Computed values

At the PBEsol on r2SCAN+rVV10 geometries level, a free-standing HfO₂ slab (parent phase: polar orthorhombic Pca21, orientation: (100), cation layers: 6) (polar axis c, 1×2 cell, bare, doped with 1 Ti for Hf per 51 Å² cell, dopants in the second cation layer) (remark: the same calculation in r2SCAN+rVV10 missed its lab check; the doped film is only metastable with the dopants in the middle) shows a titanium segregation energy E_seg (zero at mid-film, negative = more stable) of -0.119 eV per Ti.